Computed values

wurtzite CdS, +1.6% biaxial strain in the (0001) plane / GW (G₀W₀@PBE) / calculated VBM–CBM gap: 1.8 eV; vs experiment: unstrained CdS (P63mc): band gap = 2.4 eV (295 K)
Zn4GeSiO8 in I-4, -1% uniaxial strain along [110] / PW91 / calculated VBM–CBM gap: 2.3 eV
HgMgSe₂ in R3m, #160, +0.8% biaxial strain in the (0001) plane / PBE / calculated VBM–CBM gap: 0.2 eV
Zr2TiSiO8 in I-4m2 / HSE06 / calculated VBM–CBM gap: 5.4 eV
Hf₂InCsO₆ in P4/mmm, #123, at 9 GPa / GW (G₀W₀@PBE) / calculated VBM–CBM gap: 0.8 eV
SnSi5C6 in Cm / HSE06 / calculated VBM–CBM gap: 2.9 eV
Bi2ScFeO6 in Cm / PBE (remark: doubtful) / calculated VBM–CBM gap: 0.7 eV
hexagonal Na₃P / r²SCAN / calculated VBM–CBM gap: 1.0 eV